crystal & symmetry & case & functional & remark & result \\
\hline
the reaction Ru(acac)3* + H* → Ru(acac)2* + Hacac* on Al/Ru-terminated RuAl(110) & - & Hacac: acetylacetone (enol), acac: acetylacetonate & optB88-vdW//rev-vdW-DF2 & this method puts whole depositions too far uphill & ΔEr (each adsorbed species calculated separately) -0.05 eV \\
AlN & - & Al-site Zn (Zn_{Al}), charge 0, spin 1/2, about C3v symmetry, nucleus: Al with 4 N at 1.87 to 1.90 Å, 1.9 Å from the atom with the most spin, mean of 3 alike & PBEsol on HSE06 geometries & the isotropic part lacks core polarization & ²⁷Al isotropic hyperfine coupling constant -15.8 MHz; axial part b of the aluminum-27 hyperfine interaction (A∥ = A_iso + 2b) 0.62 MHz \\
Ti & P63/mmc, no. 194 & migration of the He interstitial, along [001], the fastest diffusion direction & r²SCAN + harmonic transition-state theory & not checked against measurements & log₁₀ D (D in m²/s) at 100 °C -9.7; log₁₀ D (D in m²/s) at 400 °C -7.7; log₁₀ D (D in m²/s) at 800 °C -6.8; diffusion activation energy Q (from the slope of the Arrhenius plot at 400 °C) 0.33 eV; log₁₀[D₀/(m² s⁻¹)] at 400 °C -5.2 \\
3C-SiC (F-43m) at a substitutional Pb doping level of 7.6×10²⁰/cm³ (1.56% of C sites) & - & neutral dopants on a regular lattice, r2SCAN cell of the dopant-free crystal, SOC off & r²SCAN & not checked against measurements & zone-folding-corrected conduction-band group velocity relative to the undoped band's, at the Fermi level that one electron per dopant would give 1.01; retained spectral weight (unfolded conduction band, at the level for 1 electron/dopant) 88 %; relative Pb weight in conduction-band states at the one-electron-per-dopant filling level 3.2 %; host CB weight on the substitution site before doping (at EF for one electron per dopant) 0.4 % \\
MoP & P-6m2 & free-standing 3.02 nm thick (0001) film, 19 atomic layers, both faces Mo-terminated, with 5.5 O atoms/nm² adsorbed in an ordered layer on the top face, 300 K, current along [11-20] & PBEsol on rescaled r²SCAN geometries & not checked against measurements & ballistic conductance per width G/W at -0.2 eV relative to the Fermi level 20.5 G₀/nm; ballistic conductance per width G/W at -0.1 eV relative to the Fermi level 21.7 G₀/nm; ballistic conductance per width G/W at +0.1 eV relative to the Fermi level 20.7 G₀/nm; ballistic conductance per width G/W at +0.2 eV relative to the Fermi level 20.0 G₀/nm \\
Rh(111) (clean) & - & band of the W-Cl stretch of Cl bonded to Rh and W (mixed with the Rh-Cl stretch of Cl bonded to Rh and W; one mode per cell) at the reacting site after the step WCl5 → WCl4* + Cl*, lateral cell size 1.0 nm² & r²SCAN+rVV10 & the product may have lower forms & mean length of the bonds involved in the stretch 2.389 Å; longitudinal interatomic force constant (Cartesian IFC) of the bond 7.2 eV/Å²; proportion of the band due to the named motion 76 % \\
SiH2Br2 adsorbate on the Si-terminated (021) surface of ZrSi2 (axis setting c < a < b) & - & - & detailed balance with unit sticking on optB88-vdW//rev-vdW-DF2 & the same calculation in rev-vdW-DF2 missed its lab check on binding energies & log10 of the thermal desorption rate constant k_des in s⁻¹ at 200 °C 11.0; log10 of the thermal desorption rate constant k_des in s⁻¹ at 300 °C 12.0; log10 of the thermal desorption rate constant k_des in s⁻¹ at 400 °C 12.6 \\
amorphous In-Zn oxide (In:Zn = 1:5) & - & Zn atom (bonded to 4 O; 3.31 Å from the defect) at an O vacancy with one H 2.3 Å away (charge -1; as H on metal; the missing O was bonded to 1 In and 4 Zn; the metals nearest to the vacant site are Zn at 1.5 Å, Zn at 1.7 Å, Zn at 2.0 Å, Zn at 2.4 Å and In at 2.4 Å) & LAK on r²SCAN geometries & such values missed their lab check; a learned potential made the glass; it may ionize in a larger cell; metals trap two of the electrons, and in HSE06 such forms are almost never as stable as charge +1 & electric quadrupole interaction constant C_Q(⁶⁷Zn) -11.0 MHz \\
surface-hydroxylated α-Al2O3(0001) with bridge-bonded OH at an areal density of 15.3 nm⁻² & - & band of the bend of OH bonded to two Al (mixed with the bend of OH bonded to two Al and Hf; the highest in wavenumber of 3 such; one mode per cell) at the reacting site before the step O-H* + (O)2HfCl2* → (O)3HfCl* + HCl (earlier: HfCl4 binds at O-H and loses Cl as HCl, then the grafted group loses Cl as HCl to another O-H), lateral cell size 1.4 nm² & r²SCAN+rVV10 & not checked against measurements & IR band intensity per simulation cell (electric field along the surface normal) 0.0 km/mol \\
O at the coincidence-site interface formed by joining Cu(111) to W(110) & - & Cu-site substitution (most open site), one solute atom every 1.11 nm², 10:8 lattice match of surface cells, rotated 5.3°, W under -0.3% and -2.3% strain & r²SCAN & not checked against measurements; an idealized interface, with no sites tried inside the W; the solute relaxes over 1 Å off that site & solute trapping energy relative to an interstitial site in bulk Cu, negative if trapped -1.33 eV \\
polar o-HfO2 with 12.5% of the cations replaced by Gd and 3.12% of the O sites left vacant as compensation & - & uniform switching with polar-spacer interchange, (001) film, ε_biax = +2%, one quasirandom Hf28Gd4O62 cell & r²SCAN+rVV10 & 4f levels left out & volume per cation at the transition state 35.02 Å^3; calculated Eg (at the transition state) 4.40 eV \\
second intermediate in the aqueous cleavage of the Sn-O bond of Sn(CH3)(OH)2-OSn(OH)2CH3 (a cluster model of a tin-oxo resist) by HF2⁻ & - & 3 further explicit waters, etchant at 1 mol/L, a path on which the metal first binds the new group; at this point: with the bond whole and a new group other than water on the metal & ωB97M-V/SMD//B3LYP-D4 & - & Sn–O(leaving group) Wiberg bond index 0.33; IAO-derived partial atomic charge on the O being displaced -0.86 e \\
polar o-HfO2 with 12.5% of the cations replaced by Y and 3.12% of the O sites left vacant as compensation & - & uniform switching with polar-spacer interchange, (111) film, ε_biax = 0%, one quasirandom Hf28Y4O62 cell & r²SCAN+rVV10 & - & mean anion displacement between the two polarization states, relative to the cations 0.479 Å; effective charge of an anion over its travel -1.96 e \\
hydroxylated wurtzite ZnO(0001), with 5.6 bridging OH per nm² & - & reaction OH* + N2H4 → NHNH2* + H2O (surface group's replacement), 1.08 nm² cell & r²SCAN+rVV10 & the polar slab has an unscreened field & change in the transition-state energy on including ZPE, versus separated reactants -0.04 eV \\
Br-Si(100) surface (2×1, 1 Br on each dimer atom) & - & etch step (*Si)2(*SiBr)SiBr + H2O(g) → (*Si)2(*SiBr)Si(OH) + HBr(g) (H2O replacing Br), periodic slab with a lateral area of 1.18 nm² & r²SCAN+rVV10 & the saddle covers only a later part of the step; the saddle may be that of another motion & zero-point vibrational energy (ZPVE) correction to the barrier height from the adsorbed state -0.07 eV; transition-state ZPVE relative to that of the separated reactants -0.01 eV \\
AlTi2C & P63/mmc, no. 194 & migration of the Fe interstitial & r²SCAN & - & Fe magnetic moment in the lowest-energy configuration 2.27 Bohr magnetons; ΔV_rel (ground state) 8.5 Å^3; shortest Fe–Al interatomic distance in the most stable configuration 2.26 Å; shortest Fe–Ti interatomic distance in the most stable configuration 2.62 Å \\
V-substituted 4H-SiC (P63mc, 6.25% of Si atoms replaced, dopant density 3.0×10²¹ cm⁻³) & - & periodic array of neutral dopants, site beside 4 C (quasi-cubic), at the undoped r2SCAN lattice, no spin-orbit coupling & HSE06 on r²SCAN geometries & not checked against measurements & centroid of the lowest majority-spin V d-derived conduction-band level above the VBM 3.29 eV; lower edge of the lowest majority-spin V d band in the conduction band relative to the VBM 3.03 eV; E_top − E_VBM of the lowest majority-spin V d resonance in the conduction band 3.35 eV; occupancy of the lowest majority-spin V d level in the conduction band 0.0 %; V site-projected fraction of the lowest majority-channel V d-like CB state 61 % \\
clean monoclinic HfO2(001) slab & - & Cl atom (bonded to Al, and to Hf of the surface) of intact adsorbed AlMe2Cl, areal coverage of 0.95 per square nanometer & HSE06 ΔSCF on r²SCAN+rVV10 geometries & not checked against measurements; the surface is metastable, as it has a lower form; a bond of the surface opens & Cl 2p3/2 BE shift from gas-phase Al(CH3)2Cl Cl bonded to Al -0.32 eV \\
4H-SiC & - & Cl–vacancy complex (Cl_{C}–v_{Si}), Si_h–C_k site pair, total magnetization 1 μ_B (q = +2) and 2 μ_B (q = +1) & HSE06 + one-dimensional multiphonon theory & the spin is unsure; may be a broken-symmetry spin state; other routes probably dominate; such values missed their lab check badly, and real capture can be far faster & hole-capture cross section of the +1 charge state at 300 K, direct multiphonon process 1.8e-19 cm²; hole-capture cross section of the +1 charge state at 150 K, direct multiphonon process 2.1e-20 cm²; hole-capture cross section of the +1 charge state at 450 K, direct multiphonon process 6.3e-19 cm²; hole trapping coefficient at 300 K via direct multiphonon emission, trap charge state +1 prior to capture 1.6e-12 cm³/s; activation energy of the hole capture cross section near 300 K for charge state +1 0.08 eV \\
the gas-phase reaction RuBr3 + NH3 → RuBr2(NH2) + HBr & - & - & CCSD(T)//PBE0-D3(BJ) & not checked against measurements; a ground state's spin is unsure; the program warned about an electronic state & reaction enthalpy at 298 K 53.6 kJ/mol \\
Zn–C2H5 bond scission in adsorbed Zn(Me-amd)(C2H5) on Co(0001), giving Zn(Me-amd)* + C2H5* & - & Me-amd: N,N'-dimethylacetamidinate & harmonic transition-state theory on r²SCAN+rVV10//rev-vdW-DF2 & the same calculation in rev-vdW-DF2 missed its lab check on barriers; an earlier saddle may be higher; a reactant or product has no intact minimum & log10 of the reverse rate constant in s⁻¹ at 300 °C, per site at unit coverages -0.1 \\
diamond (C) & - & substitutional Li atom (Li_{C}), M_tot = 1 μ_B at q = -2, M_tot = 0 μ_B at q = -3 & HISS & an unsure charge correction & generalised configuration coordinate offset ΔQ between the -2 and -3 charge states 0.40 amu^½ Å; ΔR_max between charge states -2 and -3 0.08 Å \\
Ge & Fd-3m, no. 227 & substitutional In on the Ge site at the 90° Shockley partial dislocation, Burgers vector 1/6⟨112⟩, line along ⟨110⟩, glide plane (111), core structure: glide set, with the double-period reconstruction, one defect per 16.1 Å of line & r²SCAN & this method missed its lab check in Si & defect–dislocation interaction energy, attraction counted as positive, Fermi energy 0.02 eV above the valence band edge 0.61 eV; defect–dislocation interaction energy, attraction counted as positive, Fermi energy 0.24 eV above the valence band edge 0.61 eV \\
a bilayer of GaSe-type GaInSe2 (Se-In-Ga-Se from the bottom) on SnSe2 in AbC BccB stacking & - & sites lettered from the bottom, anions in capitals, strained to a common lattice & r²SCAN+rVV10 & not checked against measurements & calculated Eg 0.93 eV \\